We ran r²SCAN on an In atom (bonded to 6 O; 3.50 Å from the defect) at interstitial H (charge +1; as a hydroxyl; nearest metals In at 2.5 Å, In at 2.5 Å, In at 2.6 Å, In at 2.9 Å and Ga at 3.0 Å) in indium gallium oxide (amorphous, 2 In per 1 Ga) (remark: not checked against measurements; a learned potential made the glass; without the cell's charged background, about 0.2 eV higher per unit of positive charge; with the core hole its sign may differ) and found that its initial-state ΔBE(In 1s) vs. the In mean in the defect-free film is -0.06 eV and its initial-state contribution to the In 1s binding energy shift, referenced to the same atom with no defect present is 0.01 eV.

We ran HSE06 on the N-Ta pair (N<sub>O</sub>–Ta<sub>Hf</sub>) in HfO<sub>2</sub> (hafnium oxide) (space group Pca2<sub>1</sub>) (charge +1, spin 1/2, on the O site with 3 Hf at a mean 2.10 Å, about C1 symmetry, nucleus: N with 1 Ta at 2.00 Å and 2 Hf at 2.25 to 2.26 Å, part of the defect and with the most spin) (remark: the electron may be partly the host's own) and found that its p-orbital spin population in the atom's PAW sphere is 0.525 electrons.

We ran r²SCAN on a CuInP2S6-type monolayer of CuGaP2Se6 (relaxed from a polar start, dipole pointing up) (remark: the same calculation in r2SCAN+rVV10 missed its lab check; another form is lower than the polar one) and found that its z of the mobile cation relative to the layer's middle is 1.316 angstrom.

When the reaction N-TaCl4* + N2H4 → N-TaCl3(NHNH2)* + HCl (co-reactant's ligand exchange; following N-H* + TaCl5 → N-TaCl4* + HCl; the grafted Ta is bonded to one N of the surface; one surface proton has also moved) on β-Si<sub>3</sub>N<sub>4</sub>(0001) functionalized with 6.0 NH<sub>2</sub> and 6.0 NH per square nanometer (simulation box cross-sectional area: 1.50 nm2) is calculated with transition-state theory on r2SCAN+rVV10 (remark: this method missed its lab check on barriers; a higher saddle may lie on the way; other bonds change too; the products lie above the transition state), the log10(r/s⁻¹) per free site from the gas at 1 Torr and 200 °C is -2.4, the log10(r/s⁻¹) per free site from the gas at 1 Torr and 300 °C is -1.9, the log10(r/s⁻¹) per free site from the gas at 1 Torr and 400 °C is -1.6, the decadic logarithm of the unimolecular rate constant (s⁻¹) for reaction of the adsorbed complex at 100 °C is -4.6, the decadic logarithm of the unimolecular rate constant (s⁻¹) for reaction of the adsorbed complex at 200 °C is -1.3 and the decadic logarithm of the unimolecular rate constant (s⁻¹) for reaction of the adsorbed complex at 300 °C is 0.9.

We ran r2SCAN+rVV10 on the reaction O-H* + O-Ta(NtBu)(NMe2)2* → (O)2Ta(NtBu)(NMe2)* + HNMe2 (later ligand exchange; following O-H* + Ta(NtBu)(NMe2)3 → O-Ta(NtBu)(NMe2)2* + HNMe2; the grafted Ta is bonded to one O of the surface) on amorphous SiO2 with 4.1 OH per nm² (1.45 nm² cell) (remark: one patch of a glass that a learned potential made) and found that its ΔZPE‡ is -0.01 eV.

When the Sc-vacancy pair (Sc<sub>Al</sub>–V<sub>Al</sub>) in AlN (aluminum nitride) (charge 0, spin 3/2, about Cs symmetry, nucleus: Al with 4 N at 1.88 to 1.89 Å, 1.89 Å from the atom with the most spin, mean of 2 alike) is calculated with HSE06 (remark: the isotropic part lacks core polarization), the smallest-magnitude principal component of A(²⁷Al) is -6.62 MHz, the ²⁷Al principal hyperfine constant A<sub>ii</sub> (middle in magnitude) is -7.98 MHz and the largest-magnitude principal component of A(²⁷Al) is -8.19 MHz.

When a 4-layer stack of GaS in AbbA BccB CaaC BccB stacking (sites lettered from the bottom, anions in capitals) is calculated with rev-vdW-DF2 (remark: not checked against measurements), the V_2 − V_1 (mean electrostatic potential at each layer's atoms, layers numbered from the bottom) is -8.5 mV, the V_3 − V_2 (mean electrostatic potential at each layer's atoms, layers numbered from the bottom) is -17.1 mV and the V_4 − V_3 (mean electrostatic potential at each layer's atoms, layers numbered from the bottom) is 8.4 mV.

We ran BEEF-vdW on rev-vdW-DF2 geometries on an ordered monolayer of the amine C18H39N (R-NH2 → RNH2*, R = octadecyl) on uncoated RuO<sub>2</sub>(110) substrate (remark: this kind of calculation missed its lab check; r2SCAN+rVV10's magnetism here may be an artefact; at one density or more, without spin, though the layer may be magnetic) and found that its surface coverage that minimizes the energy per molecule (out of 2.55, 3.4 and 5.1) is 2.55 molecules/nm².

When a B atom (in BH2; bonded to 2 H, and to 4 Ta of the surface) of the adsorbed product of the step BH3 → BH2* + H* on bare Ta(110) surface (adsorbed at a surface density of 0.81 × 10¹⁴ per cm²) is calculated with PBEsol ΔSCF on r2SCAN+rVV10 geometries (remark: its lab check passed, but had no case like this; the product may have lower forms), the E<sub>B</sub>(B 1s) (E<sub>F</sub> = 0, calibrated to one experimental line) is 188.04 eV.

When a Ca-on-As substitution in As<sub>2</sub>Se<sub>3</sub> (arsenic triselenide) (space group C2/m) (at the 4i position with 6 Se nearest neighbours at 2.68 Å on average) is calculated with r2SCAN+rVV10, the d<sub>NN</sub>(Ca–Se) at q = -1 is 2.84 angstrom and the magnitude of the Ca displacement from its lattice site for defect charge -1 is 0.21 angstrom.

When the Ge-Zr pair (Ge<sub>Y</sub>–Zr<sub>Y</sub>) in bixbyite yttrium oxide (ground-state configuration in each charge state) is calculated with r²SCAN (remark: not checked against measurements), the transition level ε(-/2-) measured from the VBM is 4.34 eV, the rate of change with pressure of E<sub>T</sub> − E<sub>V</sub> for the (-1/-2) level is 25 meV/GPa and the pressure coefficient of the depth of the (-1/-2) charge transition level below the conduction band edge is 2 meV/GPa.

When the S-H pair (S<sub>As</sub>–H<sub>i</sub>) in GaAs (gallium arsenide) (charge 0, atom: As with 4 Ga at 2.42 to 2.46 Å, 2.9 Å from the defect) is calculated with PBEsol ΔSCF on r2SCAN geometries (remark: such values missed their lab check; one k-point can split like atoms by about 0.3 eV), the As 3d core-level binding energy shift from the defect-free crystal is -0.13 eV.